| compound | space group | theory | result | measured |
|---|---|---|---|---|
| LiCuHfSe2S | #63 | r²SCAN | electron density-of-states effective mass 0.71 m0; effective electron mass m_n* in the direction of lowest mass 0.21 m0; effective electron mass m_n* in the direction of largest mass 1.82 m0; vertical energy gap from the conduction band edge to the next band up 0.23 eV; hole density-of-states effective mass 1.29 m0; minimum eigenvalue of the hole effective-mass tensor 0.23 m0 | - |
| InSCl | #11 | r2SCAN+rVV10 | electron density-of-states effective mass 0.31 m0; effective electron mass m_n* in the direction of lowest mass 0.29 m0; effective electron mass m_n* in the direction of largest mass 0.40 m0; vertical energy gap from the conduction band edge to the next band up 0.49 eV; hole density-of-states effective mass 1.76 m0; minimum eigenvalue of the hole effective-mass tensor 0.81 m0 | - |
| CsAu | #225 | r²SCAN | electron density-of-states effective mass 1.042 m0; effective electron mass m_n* in the direction of lowest mass 0.394 m0; effective electron mass m_n* in the direction of largest mass 0.394 m0; vertical energy gap from the conduction band edge to the next band up 2.05 eV; hole density-of-states effective mass 2.514 m0; minimum eigenvalue of the hole effective-mass tensor 0.846 m0 | - |
| demicheleite-(Br) (BiSBr) | - | r²SCAN | electron density-of-states effective mass 1.37 m0; electron effective mass along the lightest direction (r2SCAN) 0.28 m0; effective electron mass m_n* in the direction of largest mass 1.21 m0; vertical energy gap from the conduction band edge to the next band up 0.34 eV; hole density-of-states effective mass 2.52 m0; minimum eigenvalue of the hole effective-mass tensor 1.01 m0 | - |
| BiSI | #59 | r2SCAN+D4 | electron density-of-states effective mass 1.18 m0; smallest splitting between the lowest and next conduction bands near the conduction band minimum 0.00 eV; effective electron mass m_n* in the direction of lowest mass 0.09 m0; effective electron mass m_n* in the direction of largest mass 2.81 m0; vertical energy gap from the conduction band edge to the next band up 0.00 eV; hole density-of-states effective mass 2.90 m0 | - |
| CdSb2S3Br2 | #164 | r2SCAN+rVV10 | electron density-of-states effective mass 0.44 m0; effective electron mass m_n* in the direction of lowest mass 0.17 m0; effective electron mass m_n* in the direction of largest mass 9.44 m0; vertical energy gap from the conduction band edge to the next band up 1.04 eV; hole density-of-states effective mass 7.85 m0; minimum eigenvalue of the hole effective-mass tensor 0.93 m0 | - |
| wurtzite-derived MgGeN2 | - | r²SCAN | electron density-of-states effective mass 0.26 m0; effective electron mass m_n* in the direction of lowest mass 0.26 m0; effective electron mass m_n* in the direction of largest mass 0.28 m0; vertical energy gap from the conduction band edge to the next band up 2.39 eV; hole density-of-states effective mass 1.65 m0; minimum eigenvalue of the hole effective-mass tensor 0.48 m0 | - |
| alpha-As2Te3 | C2/m | r2SCAN+D4 | electron density-of-states effective mass 0.49 m0; smallest splitting between the lowest and next conduction bands near the conduction band minimum 0.08 eV; effective electron mass m_n* in the direction of lowest mass 0.09 m0; effective electron mass m_n* in the direction of largest mass 0.91 m0; vertical energy gap from the conduction band edge to the next band up 0.09 eV; hole density-of-states effective mass 1.03 m0 | electron mass = 0.36 m_e (300 K) |
| TlBiS2 | #194 | r2SCAN+rVV10 | electron density-of-states effective mass 0.43 m0; effective electron mass m_n* in the direction of lowest mass 0.19 m0; effective electron mass m_n* in the direction of largest mass 0.23 m0; vertical energy gap from the conduction band edge to the next band up 1.16 eV; hole density-of-states effective mass 0.24 m0; minimum eigenvalue of the hole effective-mass tensor 0.24 m0 | - |
| LaIn2I5 | #11 | r2SCAN+rVV10 | electron density-of-states effective mass 3.77 m0; effective electron mass m_n* in the direction of lowest mass 2.79 m0; vertical energy gap from the conduction band edge to the next band up 0.17 eV; hole density-of-states effective mass 1.54 m0; minimum eigenvalue of the hole effective-mass tensor 0.33 m0; energy separation to the next band at the valence band maximum 0.18 eV | - |
| CdSb2S3I2 | #12 | r2SCAN+D4 | electron density-of-states effective mass 1.20 m0; smallest splitting between the lowest and next conduction bands near the conduction band minimum 0.36 eV; effective electron mass m_n* in the direction of lowest mass 0.17 m0; effective electron mass m_n* in the direction of largest mass 4.49 m0; vertical energy gap from the conduction band edge to the next band up 0.44 eV; hole density-of-states effective mass 2.05 m0 | - |
| KFe2AsSe | #38 | r²SCAN | electron density-of-states effective mass 1.30 m0; effective electron mass m_n* in the direction of lowest mass 1.21 m0; effective electron mass m_n* in the direction of largest mass 1.67 m0; vertical energy gap from the conduction band edge to the next band up 0.20 eV; hole density-of-states effective mass 14.39 m0; minimum eigenvalue of the hole effective-mass tensor 6.43 m0 | - |
| Sr3In2P4 | Pnnm | r2SCAN+rVV10 | electron density-of-states effective mass 0.20 m0; effective electron mass m_n* in the direction of lowest mass 0.15 m0; effective electron mass m_n* in the direction of largest mass 0.36 m0; vertical energy gap from the conduction band edge to the next band up 0.15 eV; hole density-of-states effective mass 0.71 m0; minimum eigenvalue of the hole effective-mass tensor 0.25 m0 | - |
| TiSb2O6 | #143 | r2SCAN+rVV10 | electron density-of-states effective mass 3.18 m0; effective electron mass m_n* in the direction of lowest mass 0.99 m0; vertical energy gap from the conduction band edge to the next band up 0.84 eV; hole density-of-states effective mass 0.78 m0; minimum eigenvalue of the hole effective-mass tensor 0.54 m0; m_h* along the heaviest direction 0.97 m0 | - |
| SrAlSiH | #156 | r2SCAN+rVV10 | electron density-of-states effective mass 1.87 m0; effective electron mass m_n* in the direction of lowest mass 0.25 m0; effective electron mass m_n* in the direction of largest mass 1.65 m0; vertical energy gap from the conduction band edge to the next band up 1.81 eV; hole density-of-states effective mass 0.85 m0; minimum eigenvalue of the hole effective-mass tensor 0.65 m0 | - |
| BiI2Cl | #71 | r2SCAN+D4 | electron density-of-states effective mass 1.32 m0; smallest splitting between the lowest and next conduction bands near the conduction band minimum 1.68 eV; effective electron mass m_n* in the direction of lowest mass 0.09 m0; effective electron mass m_n* in the direction of largest mass 42.51 m0; vertical energy gap from the conduction band edge to the next band up 1.90 eV; hole density-of-states effective mass 3.13 m0 | - |
| ZnW2O5Cl4 | #119 | r2SCAN+D4 | electron density-of-states effective mass 0.75 m0; smallest splitting between the lowest and next conduction bands near the conduction band minimum 0.03 eV; effective electron mass m_n* in the direction of lowest mass 0.19 m0; vertical energy gap from the conduction band edge to the next band up 0.03 eV; hole density-of-states effective mass 7.37 m0; minimum splitting between the top two valence bands near the VBM 0.00 eV | - |
| AlSiTe3 | #162 | r2SCAN+D4 | electron density-of-states effective mass 1.19 m0; smallest splitting between the lowest and next conduction bands near the conduction band minimum 0.00 eV; effective electron mass m_n* in the direction of lowest mass 0.38 m0; effective electron mass m_n* in the direction of largest mass 0.64 m0; vertical energy gap from the conduction band edge to the next band up 0.19 eV; hole density-of-states effective mass 2.60 m0 | - |
| CsSnBrCl2 | #127 | r2SCAN+rVV10 | electron density-of-states effective mass 0.42 m0; effective electron mass m_n* in the direction of lowest mass 0.06 m0; effective electron mass m_n* in the direction of largest mass 1.17 m0; vertical energy gap from the conduction band edge to the next band up 0.49 eV; hole density-of-states effective mass 0.13 m0; minimum eigenvalue of the hole effective-mass tensor 0.08 m0 | - |
| Pb2InI5 | #140 | r2SCAN+rVV10 | electron density-of-states effective mass 1.00 m0; effective electron mass m_n* in the direction of lowest mass 0.31 m0; effective electron mass m_n* in the direction of largest mass 35.38 m0; vertical energy gap from the conduction band edge to the next band up 0.61 eV; hole density-of-states effective mass 1.18 m0; minimum eigenvalue of the hole effective-mass tensor 0.78 m0 | - |
| Cs2TlSbBr6 | #225 | r²SCAN | electron density-of-states effective mass 1.032 m0; effective electron mass m_n* in the direction of lowest mass 0.309 m0; effective electron mass m_n* in the direction of largest mass 0.309 m0; vertical energy gap from the conduction band edge to the next band up 0.00 eV; hole density-of-states effective mass 0.16 m0; minimum eigenvalue of the hole effective-mass tensor 0.17 m0 | - |
| LiCaN | Pnma | r²SCAN | electron density-of-states effective mass 0.32 m0; effective electron mass m_n* in the direction of lowest mass 0.30 m0; effective electron mass m_n* in the direction of largest mass 0.37 m0; vertical energy gap from the conduction band edge to the next band up 0.77 eV; hole density-of-states effective mass 3.90 m0; minimum eigenvalue of the hole effective-mass tensor 1.33 m0 | - |
| BaCd2Sb2 | #164 | r2SCAN+rVV10 | electron density-of-states effective mass 0.43 m0; effective electron mass m_n* in the direction of lowest mass 0.08 m0; effective electron mass m_n* in the direction of largest mass 8.74 m0; vertical energy gap from the conduction band edge to the next band up 1.28 eV; hole density-of-states effective mass 0.58 m0; minimum eigenvalue of the hole effective-mass tensor 0.24 m0 | - |
| K2Mn2AsP | #99 | r²SCAN | electron density-of-states effective mass 2.40 m0; effective electron mass m_n* in the direction of lowest mass 1.40 m0; effective electron mass m_n* in the direction of largest mass 2.03 m0; vertical energy gap from the conduction band edge to the next band up 0.05 eV; hole density-of-states effective mass 2.58 m0; minimum eigenvalue of the hole effective-mass tensor 0.52 m0 | - |
| SrLu2Po4 | #10 | r2SCAN+rVV10 | electron density-of-states effective mass 0.56 m0; effective electron mass m_n* in the direction of lowest mass 0.23 m0; effective electron mass m_n* in the direction of largest mass 2.92 m0; vertical energy gap from the conduction band edge to the next band up 1.24 eV; hole density-of-states effective mass 0.45 m0; minimum eigenvalue of the hole effective-mass tensor 0.21 m0 | - |
| Ga2GeO5 | #15 | r²SCAN | electron density-of-states effective mass 0.25 m0; effective electron mass m_n* in the direction of lowest mass 0.26 m0; effective electron mass m_n* in the direction of largest mass 0.26 m0; vertical energy gap from the conduction band edge to the next band up 3.87 eV; hole density-of-states effective mass 4.38 m0; minimum eigenvalue of the hole effective-mass tensor 1.99 m0 | - |
| tetragonal BiOI | - | r2SCAN+rVV10 | electron density-of-states effective mass 0.76 m0; effective electron mass m_n* in the direction of lowest mass 0.21 m0; effective electron mass m_n* in the direction of largest mass 15.22 m0; vertical energy gap from the conduction band edge to the next band up 0.63 eV; hole density-of-states effective mass 3.72 m0; minimum eigenvalue of the hole effective-mass tensor 0.51 m0 | - |
| Ba2SnGeO6 | Fm-3m | r²SCAN | electron density-of-states effective mass 0.15 m0; effective electron mass m_n* in the direction of lowest mass 0.16 m0; effective electron mass m_n* in the direction of largest mass 0.16 m0; vertical energy gap from the conduction band edge to the next band up 4.92 eV; hole density-of-states effective mass 6.33 m0; minimum eigenvalue of the hole effective-mass tensor 1.88 m0 | - |
| InAl2P3 | #44 | r2SCAN+rVV10 | electron density-of-states effective mass 0.50 m0; effective electron mass m_n* in the direction of lowest mass 0.26 m0; effective electron mass m_n* in the direction of largest mass 0.58 m0; vertical energy gap from the conduction band edge to the next band up 0.75 eV; hole density-of-states effective mass 0.98 m0; minimum eigenvalue of the hole effective-mass tensor 0.22 m0 | - |
| Tl3NbS4 | #217 | r²SCAN | electron density-of-states effective mass 6.64 m0; effective electron mass m_n* in the direction of lowest mass 1.92 m0; effective electron mass m_n* in the direction of largest mass 1.92 m0; vertical energy gap from the conduction band edge to the next band up 0.10 eV; hole density-of-states effective mass 3.69 m0; minimum eigenvalue of the hole effective-mass tensor 1.00 m0 | - |
| LiCrSe2 | R-3m | r²SCAN | electron density-of-states effective mass 5.29 m0; effective electron mass m_n* in the direction of lowest mass 0.71 m0; vertical energy gap from the conduction band edge to the next band up 0.72 eV; hole density-of-states effective mass 3.81 m0; minimum eigenvalue of the hole effective-mass tensor 1.47 m0; m_h* along the heaviest direction 19.03 m0 | - |
| Ca5Si2N6 | #12 | r²SCAN | electron density-of-states effective mass 1.93 m0; effective electron mass m_n* in the direction of lowest mass 0.40 m0; effective electron mass m_n* in the direction of largest mass 14.01 m0; vertical energy gap from the conduction band edge to the next band up 0.23 eV; hole density-of-states effective mass 3.00 m0; minimum eigenvalue of the hole effective-mass tensor 1.07 m0 | - |